Simulation summary

binary-encounter-Bethe (BEB) theory on Hartree-Fock orbitals with an ωB97M-V threshold run on gaseous TeI4, name: tellurium tetraiodide (remark: not checked against measurements) finished: total electron-impact ionization cross section at 10 eV = 0.709 Å², total electron-impact ionization cross section at 12 eV = 3.36 Å², total electron-impact ionization cross section at 15 eV = 8.25 Å², total electron-impact ionization cross section at 20 eV = 14.9 Å², total electron-impact ionization cross section at 30 eV = 21.8 Å², total electron-impact ionization cross section at 50 eV = 25.5 Å²
r2SCAN run on a-InGaZnO (In:Ga:Zn = 1:1:2), O atom (bonded to 4 Zn; 3.34 Å from the defect) at an O vacancy (charge 0; the missing O was bonded to 2 In and 2 Zn; nearest metals Zn at 1.7 Å, In at 1.8 Å, In at 2.5 Å, Zn at 2.6 Å and Zn at 3.5 Å) (remark: such values missed their lab check; a learned potential made the glass) finished: C_Q(¹⁷O) = 1.56 MHz, quadrupolar asymmetry parameter ηQ = 0.38
PBEsol ΔSCF on r²SCAN+rVV10 geometries run on bare Pnma-NiSi(010) (shortest cell edge along b), O atom (bonded to 2 Si and Ni of the surface) of reacted O3 (split into O (on Si) and 2 × O (on Ni and Si)), at a coverage of 0.89/nm² (remark: its lab check passed, but had no case like this; the thin slab distorts; the surface is metastable, as it has a lower form; other products may be lower) finished: O 1s core-electron binding energy (CEBE) from EF on a scale anchored to one measured line = 531.20 eV
harmonic transition-state theory on r²SCAN+rVV10//rev-vdW-DF2 run on the reaction CH2C(O)CHC(CH)O* → CH2C(O)CHC(C)O* + H* on Co(0001) (remark: the same calculation in rev-vdW-DF2 missed its lab check on barriers; its magnetic state may differ from rev-vdW-DF2's) finished: decadic logarithm of the forward rate coefficient in s⁻¹ at 200 °C = 5.8, decadic logarithm of the forward rate coefficient in s⁻¹ at 300 °C = 7.1, decadic logarithm of the forward rate coefficient in s⁻¹ at 400 °C = 8.0, log10 of the reverse rate constant in s⁻¹ at 300 °C, per site at unit coverages = 8.7
r²SCAN+rVV10 run on single Mo adatom on 1 ML pseudomorphic Nb/W(110) (remark: the added element's arrangement is assumed) finished: shortest adatom–Nb bond length at the global-minimum site = 2.46 Å, vertical adatom height in the most favourable adsorption site, referenced to the clean surface's outermost atom = 1.83 Å, atoms-in-molecules (AIM) charge at the lowest-energy site = -0.47 e, absolute Hirshfeld spin moment of the adatom at its most stable site = 0.00 μB
transition-state theory on rev-vdW-DF2//r²SCAN+rVV10 run on amorphous WO₃ with 4.1 OH/nm² (model of the native oxide on W), reaction [C4H9S]* + MoO2Cl2 → Cl* + [C4H9S]MoO2Cl at a full inhibitor layer of butanethiol (bound by BuSH + OH* → C4H9S* + H2O; 4.1 per nm²), less one molecule per cell,, in-plane cell area 1.46 nm², pressure of the gas 10 Pa (remark: not checked against measurements; from a constrained structure, not a true saddle; one patch of a glass that a learned potential made; with estimated vibrations) finished: Arrhenius activation energy of the reaction from the adsorbed state at 400 °C = 1.21 eV, lg(k/s⁻¹) for the reaction starting from the adsorbed state, 400 °C = 4.1, log10 of the probability of reaction per gas-surface collision at 400 °C = -8.7
r²SCAN+rVV10 run on perovskite SrTiO₃ supercell of 8 formula units with 2 Sr replaced by Gd and another 1 Sr removed, zero-stress geometry, most favorable configuration found, SG Pmm2 (remark: not checked against measurements) finished: maximum oxygen offset with respect to its site in the ideal structure = 0.42 Å
r²SCAN-D4//ωB97X-D3(BJ) run on the gas-phase dissociative electron attachment e⁻ + Mo(CF3)Cl5 → MoCl5 + CF3⁻ (remark: not checked against measurements) finished: thermochemical onset at 0 K = -0.99 eV
r²SCAN-D4//ωB97X-D3(BJ) run on gaseous Zr(NEt2)2, name: bis(diethylamido)zirconium (remark: not checked against measurements) finished: negative-ion vertical detachment energy = 0.30 eV
ωB97X-D3(BJ) run on gaseous InMe2(NH3)⁻, singlet, in loosely held pieces, anion of: amminedimethylindium finished: Hirshfeld charge on In = -0.15 e
LDA run on wurtzite AlN with Mg on 8.33% of the cation sites and Ti on 8.33% of the cation sites, stress-free, one quasi-random Al40Mg4Ti4N48 cell (remark: the same calculation in r2SCAN+rVV10 missed its lab check) finished: basal-plane high-frequency permittivity ε∞,11, 3 ∥ c = 4.91, electronic dielectric constant along [0001] = 5.29
PBEsol on r²SCAN+rVV10 geometries run on a free-standing (111) film of 5 cation layers cut from non-polar orthorhombic (Pbcn) Hf0.5Zr0.5O2, indexed on a 4.9 × 5.7 × 5.2 Å cell, Hf and Zr in alternate planes, at +3% biaxial strain, bare (remark: not checked against measurements) finished: relative energy of the identically strained bulk counterpart (unstrained monoclinic P21/c bulk taken as zero) = 206.6 meV per cation